According to DFT (r2SCAN), a substitutional nitrogen impurity (N_O) in an amorphous oxide of In and Zn in the atomic ratio 1:1 (O site with original O–In bond lengths of 2.08, 2.09, 2.26 and 2.33 Å, E_F at the CBM, referenced to ½N2 and ½O2) (remark: a learned potential made the glass; not checked against measurements, and a related check on crystals missed; one site in one model; includes a lasting rearrangement of the glass) has a charged-state formation energy (q = -1) of 4.75 eV. According to r2SCAN+rVV10, polar orthorhombic HfO2 (space group Pca2₁) ((101) film, biaxial strain ε = +2%, uniform switching, oxygen passing through the cation planes via the Pbcm structure) has a mean displacement of the anion sublattice relative to the cation sublattice of 0.729 angstrom and an effective charge of an anion over its travel of -2.06 e.